Calculated properties

Q: What does DFT (PBEsol) give for diffusion of Re along the Σ11 (113)[1-10] symmetric tilt GB in fcc Ir (remark: the same calculation in r2SCAN missed its lab check; not relaxed in its magnetic state)?
A: The activation energy in the easiest direction minus the bulk value is -2.14 eV and the ΔQ + E_seg for the direction of lowest activation energy, with ΔQ = Qgb − Q_bulk is -2.19 eV.

Q: What does DFT (PBEsol) give for Si diffusion along the Σ7 (21-30)[0001] symmetric tilt grain boundary in hcp Ru (remark: the same calculation in r2SCAN missed its lab check; may depend on the cell's width)?
A: The activation energy in the easiest direction minus the bulk value is -2.55 eV and the ΔQ + E_seg for the direction of lowest activation energy, with ΔQ = Qgb − Q_bulk is -3.98 eV.

Q: What does r²SCAN+rVV10 give for O diffusion along the coincidence interface of Mo(110) with two sheets of graphene (matched at 16:22 surface cells, rotated by 6.2°, graphene strained by -0.1% and -2.6%) (remark: the same calculation in r2SCAN missed its lab check; an idealized interface; the path in the bulk is nearly flat, and its top is unsure)?
A: The activation energy in the easiest direction minus the bulk value is 1.78 eV and the ΔQ + E_seg for the direction of lowest activation energy, with ΔQ = Qgb − Q_bulk is -1.35 eV.